DFT results

Formula, System, Method, Remark, Result
"monoclinic HfO₂(1̄11), initially bare, with O replaced by S at 3.1 per nm²", "recoil ejection of HfS from the surface, kick along the outward normal to the group HfS as a whole with ligands that it shared with its neighbours, which has 4 Hf-O, 1 Hf-S and 1 S-Hf bonds to the surface and whose Hf lies 1.48 Å below the highest atom, 1.31 nm² cell at 0 K, one trajectory after a recoil of 17.27 eV", r2SCAN molecular dynamics, "may be off, as the trajectory didn't conserve energy well", gain in potential energy (at 140.83 fs) 12.45 eV; gain in potential energy (at 182.83 fs) 13.78 eV; gain in potential energy (at 245.82 fs) 13.43 eV; gain in potential energy (at 314.82 fs) 13.77 eV
pristine molybdenum (100) surface, "recoil ejection of Mo from the surface, kick along the outward normal to the Mo atom, which has 9 Mo-Mo bonds to the surface and is outermost, 0.79 nm² cell at 0 K, one trajectory after a recoil of 6.766 eV", r2SCAN molecular dynamics, -, gain in potential energy (at 15.36 fs) 1.15 eV; gain in potential energy (at 32.39 fs) 2.43 eV; gain in potential energy (at 48.56 fs) 3.36 eV; gain in potential energy (at 71.17 fs) 4.29 eV; gain in potential energy (at 98.31 fs) 5.05 eV; gain in potential energy (at 125.39 fs) 5.50 eV
"Si(100)-(2×1) in the aligned arrangement of OH and H, one of each per dimer, the OH all on the same side of the row", "recoil ejection of Si from the surface, kick along the outward normal to the Si atom, which has 4 Si-Si bonds to the surface and lies 3.26 Å below the highest atom, 1.18 nm² cell at 0 K, one trajectory after a recoil of 14.11 eV", r2SCAN molecular dynamics, -, gain in potential energy (at 5.57 fs) 1.60 eV; gain in potential energy (at 11.74 fs) 4.32 eV; gain in potential energy (at 17.58 fs) 5.61 eV; gain in potential energy (at 25.47 fs) 6.82 eV; gain in potential energy (at 34.33 fs) 7.47 eV; gain in potential energy (at 44.18 fs) 7.57 eV
bare TiN(100) modified by 2:1 O-for-N replacement (8.4/nm²), "recoil ejection of TiO from the surface, kick along the outward normal to the group TiO as a whole with ligands that it shared with its neighbours, which has 3 Ti-O and 1 O-Ti bonds to the surface and whose Ti lies 0.61 Å below the highest atom, 0.71 nm² cell at 0 K, one trajectory after a recoil of 13.89 eV", r2SCAN molecular dynamics, -, gain in potential energy (at 8.35 fs) 1.80 eV; gain in potential energy (at 17.56 fs) 3.30 eV; gain in potential energy (at 27.3 fs) 4.77 eV; gain in potential energy (at 37.92 fs) 6.81 eV; gain in potential energy (at 52.74 fs) 8.53 eV; gain in potential energy (at 68.64 fs) 10.13 eV
pristine ruthenium (101̄0) surface, "recoil ejection of Ru from the surface, kick along the outward normal to the Ru atom, which has 10 Ru-Ru bonds to the surface and lies 0.68 Å below the highest atom, 0.92 nm² cell at 0 K, one trajectory after a recoil of 8.884 eV", r2SCAN molecular dynamics, -, gain in potential energy (at 109.38 fs) 6.49 eV; gain in potential energy (at 139.52 fs) 7.49 eV; gain in potential energy (at 175.38 fs) 7.94 eV; gain in potential energy (at 223.38 fs) 8.06 eV
"(110) surface of tungsten, initially bare, with 7.1 hydrogen atoms added per square nanometer", "recoil ejection of W from the surface, kick along the outward normal to the W atom, which has 10 W-W and 3 W-H bonds to the surface and lies 1.07 Å below the highest atom, 0.85 nm² cell at 0 K, one trajectory after a recoil of 11.34 eV", r2SCAN molecular dynamics, -, gain in potential energy (at 16.19 fs) 1.35 eV; gain in potential energy (at 31.59 fs) 2.93 eV; gain in potential energy (at 49.19 fs) 4.58 eV; gain in potential energy (at 71.19 fs) 6.48 eV; gain in potential energy (at 95.39 fs) 7.99 eV; gain in potential energy (at 127.33 fs) 9.20 eV
"NH₂- and NH-bearing amorphous Si₃N₄ in reconstructed form, with HF added at 0.9 per nm²", "recoil ejection of SiF from the surface, kick along the outward normal to the group SiF as a whole, which has 3 Si-N bonds to the surface and whose Si lies 2.60 Å below the highest atom, 1.16 nm² cell at 0 K, one trajectory after a recoil of 17.08 eV", r2SCAN molecular dynamics, a learned potential made the glass, gain in potential energy (at 6.48 fs) 2.29 eV; gain in potential energy (at 13.16 fs) 5.19 eV; gain in potential energy (at 21.65 fs) 7.72 eV; gain in potential energy (at 33.05 fs) 8.70 eV; gain in potential energy (at 49.48 fs) 9.01 eV; gain in potential energy (at 67.75 fs) 10.07 eV
"α-quartz SiO₂(0001) with 9.7 geminal silanols per nm², Cl-substituted at 6.3 OH sites per nm²", "one impact of a neutral 25 eV Ar atom, incident along the normal, on a line that passes 1.52 Å from Cl 0.7 Å above the top and 1.33 Å from O 2.2 Å below the top, slab at 0 K, depths below the host's highest atom, negative above it", r2SCAN molecular dynamics, "one trajectory, not a mean", gain in potential energy (at 39.4 fs) 5.14 eV; gain in potential energy (at 46.9 fs) 5.34 eV; gain in potential energy (at 57.4 fs) 10.15 eV; gain in potential energy (at 99.4 fs) 16.14 eV; gain in potential energy (at 259.9 fs) 10.79 eV; gain in potential energy (at 393.4 fs) 7.04 eV